Calculated properties

r2SCAN + T-matrix predicts that a substitutional niobium impurity at the carbon site in 3C-CSi (space group F$\bar{4}$3m, no. 216) (q = +3, off-site relaxation to a geometry resembling Nb_i + neighboring vacancy) (remark: not checked against measurements; the defect's scattering is probably a little low; a weak resonance can come from the cell's size) has a phonon frequency at the scattering resonance of 4.6 THz.
HSE06 (partly with r2SCAN force constants) + T-matrix gives a substitutional palladium impurity in diamond (C) (q = -1, 3 unpaired spins) (remark: not checked against measurements; leaves out scattering by the defect's spin or reorientation; from a small supercell, whose images affect the defect strongly) a phonon frequency at the scattering resonance of 5.7 THz.
PBEsol (partly with r2SCAN force constants) + T-matrix gives a substitutional sodium impurity at the aluminum site in wurtzite AlN (net charge -2 e) (remark: not checked against measurements; the defect's scattering is probably a little low; a weak resonance can come from the cell's size) a phonon frequency at the scattering resonance of 5.0 THz.